compound & symmetry & system & method & remark & result \\
\hline
Ba$_3$In$_2$O$_6$ & I4/mmm & - & r2SCAN+SOC & - & intrinsic a-axis thermopower at 900 K -352 μV K⁻¹; intrinsic Seebeck coefficient along the c axis at 900 K -793 μV K⁻¹ \\
ordered Mg$_{0.25}$Hg$_{0.75}$Se & P$\bar{4}$3m & - & HSE06+SOC & - & intrinsic thermopower at 600 K -426 μV K⁻¹; intrinsic thermopower at 900 K -277 μV K⁻¹ \\
K$_3$BS$_3$ & P2$_1$/c & - & r2SCAN+rVV10 & - & phonon free energy F$_{ph}$(50 K) 42 meV per atom; phonon free energy F$_{ph}$(100 K) 37 meV per atom; phonon free energy F$_{ph}$(200 K) 18 meV per atom; phonon free energy F$_{ph}$(298 K) -12 meV per atom; phonon free energy F$_{ph}$(600 K) -143 meV per atom; phonon free energy F$_{ph}$(1000 K) -375 meV per atom \\
MgCdSe2 & Pmc21 & at 300 K & r2SCAN+rVV10 & - & phonon frequency at 50% of cumulative κ$_{lat}$ (grain size 100 nm) 46 cm⁻¹; phonon frequency at 90% of cumulative κ$_{lat}$ (grain size 100 nm) 110 cm⁻¹ \\
SrB$_6$ & Pm$\bar{3}$m & positive charge carriers (holes) & HSE06+SOC & - & Seebeck coefficient at 600 K and a carrier concentration of 1e+18 cm⁻³ 234 μV K⁻¹; Seebeck coefficient at 600 K and a carrier concentration of 1e+19 cm⁻³ 376 μV K⁻¹; Seebeck coefficient at 600 K and a carrier concentration of 1e+20 cm⁻³ 199 μV K⁻¹; Seebeck coefficient at 600 K and a carrier concentration of 1e+21 cm⁻³ 72 μV K⁻¹ \\
CuCoAlSe$_4$ & P4$_1$22 & at 300 kelvin & DFT (r2SCAN) & metallic, and in good metals electrons carry most of the heat; the lattice part leaves out scattering by electrons, so may be too high & lattice thermal conductivity along the a axis within a single 100 nm grain 3.8 W/m-K; intragranular κ$_{lat}$ along the b axis (grain size 100 nm) 3.8 W/m-K; lattice thermal conductivity κ$_L$ of an individual 100 nm crystallite along the c axis 4.0 W/m-K \\
GaAlSe3 & Cc & - & r2SCAN+rVV10 & - & phonon free energy F$_{ph}$(50 K) 34 meV per atom; phonon free energy F$_{ph}$(100 K) 30 meV per atom; phonon free energy F$_{ph}$(200 K) 10 meV per atom; phonon free energy F$_{ph}$(298 K) -20 meV per atom; phonon free energy F$_{ph}$(600 K) -153 meV per atom; phonon free energy F$_{ph}$(1000 K) -389 meV per atom \\
K2Ca(SO4)2·H2O & P21/m & - & DFT (r2SCAN) & without LO-TO splitting & highest optical phonon frequency at Γ 3466 cm⁻¹ \\